Computed values

Calculations on GaIn₄YN₆ (space group C2/m, monoclinic) with r2SCAN yield an average electron effective mass of 0.10 mₑ.
Calculations on Rh₂V₅Ta (space group P4̄m2, tetragonal) with rVV10 yield a formation energy of -0.3 eV per atom.